Compound & Symmetry & Case & Functional & Remark & Result \\
\hline
α-Al₂O₃ & R3̄c & Hf_Al-C_O complex, ground-state structure at each charge state q & DFT-HSE06 & not checked against measurements & ΔE_form at ε_vol = -1.5% (hydrostatic), q = -1, E_F at VBM 425 meV; ΔE_form at ε_vol = +1.5% (hydrostatic), q = -1, E_F at VBM -416 meV; formation enthalpy change of the defect in charge state -1 with -2% equibiaxial strain in the (001) plane, Fermi energy at the valence-band edge 934 meV; formation enthalpy change of the defect in charge state -1 with +2% equibiaxial strain in the (001) plane, Fermi energy at the valence-band edge -1097 meV; ΔE_form (-1% strain, uniaxial stress ∥ [100], q = -1, E_F at VBM, most stable orientation) 153 meV; ΔE_form (+1% strain, uniaxial stress ∥ [100], q = -1, E_F at VBM, most stable orientation) -204 meV \\
HfO₂ & Pca2₁ & Sc_Hf-F_O complex, ground-state structure at each charge state q & DFT-HSE06 & not checked against measurements & ΔE_form at ε_vol = -1.5% (hydrostatic), q = -2, E_F at VBM 105 meV; ΔE_form at ε_vol = +1.5% (hydrostatic), q = -2, E_F at VBM -108 meV; formation enthalpy change of the defect in charge state -2 with -2% equibiaxial strain in the (001) plane, Fermi energy at the valence-band edge -134 meV; formation enthalpy change of the defect in charge state -2 with +2% equibiaxial strain in the (001) plane, Fermi energy at the valence-band edge -41 meV; formation energy change ΔE_form at the VBM for defect charge -2 (uniaxial stress ∥ [100], -1% strain) -43 meV; formation energy change ΔE_form at the VBM for defect charge -2 (uniaxial stress ∥ [100], +1% strain) 28 meV \\
diamond cubic Si & Fd3̄m & Nᵢ-S_Si complex, ground-state structure at each charge state q & DFT-HSE06 & - & ΔE_form at ε_vol = -1.5% (hydrostatic), q = +1, E_F at VBM 96 meV; ΔE_form at ε_vol = +1.5% (hydrostatic), q = +1, E_F at VBM -97 meV; formation energy relative to the unstrained crystal at -2% biaxial strain in the (001) plane, most stable orientation, defect charge +1, Fermi energy at the valence band edge 86 meV; formation energy relative to the unstrained crystal at +2% biaxial strain in the (001) plane, most stable orientation, defect charge +1, Fermi energy at the valence band edge -96 meV; ΔE_form (-1% strain, uniaxial stress ∥ [110], q = +1, E_F at VBM, most stable orientation) 42 meV; ΔE_form (+1% strain, uniaxial stress ∥ [110], q = +1, E_F at VBM, most stable orientation) -96 meV \\
wurtzite GaN & - & Hᵢ-Be_Ga complex, ground-state structure at each charge state q & DFT-HSE06 & not checked against measurements & ΔE_f (q = 0) at a hydrostatic volume change ΔV/V_0 = -1.5% -37 meV; ΔE_f (q = 0) at a hydrostatic volume change ΔV/V_0 = +1.5% 31 meV; strain-induced shift in formation energy under -2% in-plane biaxial strain on (001), charge state q = 0 -292 meV; strain-induced shift in formation energy under +2% in-plane biaxial strain on (001), charge state q = 0 263 meV; ΔE_f (q = 0) at -1% strain under uniaxial stress along [100] -48 meV; ΔE_f (q = 0) at +1% strain under uniaxial stress along [100] 46 meV \\
zinc-blende GaAs & F4̄3m & Liᵢ-Cu_Ga complex, ground-state structure at each charge state q & DFT-HSE06 & - & ΔE_f (q = 0) at a hydrostatic volume change ΔV/V_0 = -1.5% 10 meV; ΔE_f (q = 0) at a hydrostatic volume change ΔV/V_0 = +1.5% -11 meV; ΔE_f at -2% biaxial strain in the (001) plane, lowest-energy defect orientation, q = 0 -53 meV; ΔE_f at +2% biaxial strain in the (001) plane, lowest-energy defect orientation, q = 0 -106 meV; formation energy at -1% strain under [110] uniaxial stress relative to the unstrained crystal, charge state 0, energetically most favourable orientation -40 meV; formation energy at +1% strain under [110] uniaxial stress relative to the unstrained crystal, charge state 0, energetically most favourable orientation -26 meV \\
C-type Y₂O₃ & - & N_O-Ge_Y complex, ground-state structure at each charge state q & DFT-HSE06 & not checked against measurements & ΔE_form at ε_vol = -1.5% (hydrostatic), q = -2, E_F at VBM 155 meV; ΔE_form at ε_vol = +1.5% (hydrostatic), q = -2, E_F at VBM -161 meV; formation energy relative to the unstrained crystal at -2% biaxial strain in the (001) plane, most stable orientation, defect charge -2, Fermi energy at the valence band edge 93 meV; formation energy relative to the unstrained crystal at +2% biaxial strain in the (001) plane, most stable orientation, defect charge -2, Fermi energy at the valence band edge -380 meV; ΔE_form (-1% strain, uniaxial stress ∥ [110], q = -2, E_F at VBM, most stable orientation) -1 meV; ΔE_form (+1% strain, uniaxial stress ∥ [110], q = -2, E_F at VBM, most stable orientation) -90 meV \\
zinc-blende GaP & F4̄3m & point defect Rh_Ga, ground-state structure at each charge state q & DFT-HSE06 & the spin is unsure; not checked against measurements & ΔE_f (q = 0) at a hydrostatic volume change ΔV/V_0 = -1.5% -52 meV; ΔE_f (q = 0) at a hydrostatic volume change ΔV/V_0 = +1.5% 50 meV; ΔE_f at -2% biaxial strain in the (001) plane, lowest-energy defect orientation, q = 0 -242 meV; ΔE_f at +2% biaxial strain in the (001) plane, lowest-energy defect orientation, q = 0 -85 meV; formation energy at -1% strain under [110] uniaxial stress relative to the unstrained crystal, charge state 0, energetically most favourable orientation -55 meV; formation energy at +1% strain under [110] uniaxial stress relative to the unstrained crystal, charge state 0, energetically most favourable orientation -94 meV \\
MgO & Fm-3m & Al on Mg's site next to Na on Mg's site, in its lowest form at each charge & DFT-HSE06 & not checked against measurements & ΔE_f (q = 0) at a hydrostatic volume change ΔV/V_0 = -1.5% 9 meV; ΔE_f (q = 0) at a hydrostatic volume change ΔV/V_0 = +1.5% -10 meV; ΔE_f at -2% biaxial strain in the (001) plane, lowest-energy defect orientation, q = 0 -1 meV; ΔE_f at +2% biaxial strain in the (001) plane, lowest-energy defect orientation, q = 0 -30 meV; formation energy at -1% strain under [110] uniaxial stress relative to the unstrained crystal, charge state 0, energetically most favourable orientation -10 meV; formation energy at +1% strain under [110] uniaxial stress relative to the unstrained crystal, charge state 0, energetically most favourable orientation -15 meV \\